DFT results

SnPb2S2Te [P3m1, #156] by TASK (remark: doubtful) → directional harmonic mean hole mass ⟨1/mh*⟩⁻¹ 0.148 m₀
VWTa2S8 [Imm2, #44] by PBEsol+DMFT → calculated band gap Eg 0.00 eV
La4Ni8AgAuSb6 [I-42m] by r²SCAN → cell volume per atom 19.7 Å^3/atom
Fe3YB4O12 [R32, #155], pressurized to 16 GPa by GGA-PBEsol → maximum spin magnetic moment on a single atom 4.045 μ_B
WV2N3 [P3, #143], -1% (0001) biaxial strain by CHGNet 0.3.0 (machine-learned potential) → total energy per atom referenced to zero strain 3.866 meV/atom, mean in-plane stress (negative in compression) -2.908 GPa
Al2CdC [P6_3/mmc, #194] by r²SCAN → density 5.139 g/cm3, ⟨dNN⟩ 2.304 Å, cell length a 3.082 Å, length of lattice vector c 14.01 Å, average distance from the Cd site to its 12 nearest neighbors 3.064 Å
CrIrTlO6 [P312, #149] by SevenNet-0 (machine-learned potential) → B0 82 GPa
ordered In0.5Ga0.5N [R-3m, #166] by SevenNet-0 (machine-learned potential) → minimum optical phonon frequency ω_min at the Γ point (imaginary modes negative) -97.91 cm^-1